Calculated properties

crystal; space group; method; calculated band gap Eg [eV]
MoYN2; P-1; HSE; 0.96
Li4Sn3O8; R-3m; HSE; 4.49